Formula; Space group; System; Theory; Remark; Result
GeSiO4(010) surface; Cmmm; 9.2 Å film; HSE06; -; "average nearest-neighbor distance ⟨d_NN⟩ 1.789 Å; slab thickness between the outermost nuclei 8.384 Å; minimum nearest-neighbour distance 1.690 Å"
bismuth oxyselenide; I4/mmm; substitutional Si on the O site, 1 in 10; OFR2; -; calculated energy of the lowest unoccupied state relative to the highest occupied state 0.000 eV
SrMgAg5; I-4m2; -; PBEsol; -; "elastic stiffness constant C33 128.9 GPa; elastic stiffness constant C44 21.93 GPa; ν_VRH 0.340; v_L (polycrystal) 3.698 km s⁻¹; speed of sound (shear waves, polycrystal) 1.820 km s⁻¹; θ_D from the mean sound velocity 224.2 K"
Sb6S2Te7; C2/m; -; r2SCAN; doubtful: the gap is so narrow that the bands may be inverted; hole conductivity effective mass (directional harmonic mean) 0.327 m₀
tantalum molybdenum nitride Ta2MoN3; P-62m; -; LDA; -; N(E) within ~0.2 eV of E_F 0.668 states/eV per atom
Mg-Sc-Al compound Mg5Sc6Al; Cmmm; substitutional Zn on the Mg site (next to 6 Mg and 8 Sc), 1 in 15; r2SCAN; -; "a 5.011 Å; cell parameter along the b axis 15.05 Å; cell length c 7.051 Å; ⟨d⟩ from the doped site to its 14 NNs 3.253 Å; relative change in volume per atom -1.377 %"
hafnium zirconium titanium sulfide HfZr2TiS8; P2; -; HSE06+D3; -; "a 5.969 Å; cell parameter along the b axis 7.176 Å; cell length c 6.208 Å; ρ_calc 4.154 g/cc; average nearest-neighbor distance ⟨d_NN⟩ 2.477 Å; ∠(a, c) of the conventional cell 90.12 °"
Cd2ZnSeTe2; P3m1; substitutional Cl on the Se site (next to 3 Cd and 1 Zn), 1 in 6; SCAN0; doubtful: a missing or small moment may come from starting with too little spin, or none; "net spin magnetic moment per cell 0.000 Bohr magnetons; largest atomic spin magnetic moment 0.000 Bohr magnetons"
YZn2Al2; I4/mmm; In substituting for Al, 10% In; HSE06; -; N(E) within ~0.4 eV of E_F 0.222 states/eV per atom
Cs2TlSb; P21/m; -; PBEsol; -; bulk elastic modulus 12 GPa
InGeTe3; R-3; isolated sheet, 2 layers; rVV10; -; valence band maximum below the vacuum level 5.38 eV
In3Se2S2(001) surface; C2/m; 6.6 Å film; r2SCAN; -; "average nearest-neighbor distance ⟨d_NN⟩ 2.640 Å; slab thickness between the outermost nuclei 5.083 Å; minimum nearest-neighbour distance 2.616 Å"
W-Rh-Pt compound WRhPt; Imm2; (010) facet, 9.7 Å film; PBEsol; -; N(E) within ~0.2 eV of E_F 1.079 states/eV per atom
tetragonal caesium pertechnetate; -; -; r2SCAN; -; volume 21.2 Å³ per atom
Ca-Mg-Zn-Bi compound Ca2MgZnBi4; I-4m2; neutral Zn on the Bi site (4-fold site), 32-atom cell; WC; doubtful; N(E) within ~0.4 eV of E_F 0.286 states/eV per atom
Ta-W compound Ta4W5; P-3m1; (10-10) facet, 11.7 Å film; EAM (force field); -; surface formation energy 2.69 J/m2